DFT results

[HSE06] potassium niobium oxide (Pm-3m), +3% uniaxial strain along [001]: onset of strong absorption (10 per μm) = 3.621 eV, reflectance at 589 nm = 15.32 %, refractive index at 589 nm = 2.287, extinction coefficient at 589 nm = 0.000, refractive index at 193 nm = 2.102 [observed: unstrained KNbO3 (Amm2): refractive index = 2.3]